DFT results

Task: estimate the DFT-PBE result for the (001) surface of Pd2Ni3 [Immm] (20.3 Å film).
Answer: work function 4.63 eV

Q: What does DFT-PBE give for a (100)-oriented BaAl₄ surface [No. 139] (film 18.1 angstroms in thickness)?
A: The work function is 3.44 eV.

Q: What does DFT-PBEsol give for a (10-10)-oriented ZrNbC₂ surface [No. 166] (film 4.6 angstroms in thickness)?
A: The work function is 4.08 eV.

Task: estimate the DFT-PBEsol result for a (100)-oriented NaAlGe surface [No. 129] (film 6.2 angstroms in thickness).
Answer: work function 3.72 eV

Task: estimate the DFT-PBEsol result for a (110)-oriented tetragonal WSi₂ surface (film 6.8 angstroms in thickness).
Answer: work function 4.43 eV
As measured, WSi2 (I4/mmm) has a work function of 4.62 eV.

Q: What does DFT-PBE give for the (010) surface of ScVGe2Si2 [Amm2] (5.4 Å film)?
A: The work function is 4.00 eV.

Task: estimate the DFT-PBEsol result for a 2D sheet of MoSeS.
Answer: work function 5.39 eV

Task: estimate the DFT (r2SCAN) result for a (11-20) surface slab of PdAu (~7 Å slab cut parallel to the {110} planes of the cubic parent structure).
Answer: work function 4.85 eV

Q: What does DFT-PBE give for a (110)-oriented face-centered cubic Co surface (film 8.7 angstroms in thickness)?
A: The work function is 4.43 eV.
In the lab, Co (fcc, Fm-3m) shows a work function of 5 eV.

Task: estimate the optB88-vdW result for a 2D sheet of 1T-TiSe₂ (3L).
Answer: work function 5.66 eV

Q: What does PBE+SOC give for Y incorporated on the Zr sublattice (Y_{Zr}) in a sheet of ZrSeTe (doped with 8.33% yttrium)?
A: The work function is 4.99 eV.

Q: What does DFT (r2SCAN) give for a (0001) surface slab of VSi₂ (~10 Å thick, outermost V replaced by Ta) (remark: doubtful)?
A: The work function is 3.86 eV.

Q: What does DFT-PBE give for a (010)-oriented SrCaSi surface [No. 62] (film 4.9 angstroms in thickness)?
A: The work function is 1.81 eV.

Q: What does DFT-PBEsol give for a (001)-oriented MnP-type PdGe surface [No. 62] (film 12.4 angstroms in thickness)?
A: The work function is 4.55 eV.

Q: What does DFT (r2SCAN) give for a (0001)-oriented hcp Cu surface (film 10.5 angstroms in thickness)?
A: The work function is 4.81 eV.
Experiment gives Cu (Fm-3m) a work function of 4.4 eV (clean surface).

Task: estimate the DFT-PBE result for a (11-20)-oriented CoNiSi₄ surface [No. 166] (film 3.8 angstroms in thickness).
Answer: work function 4.61 eV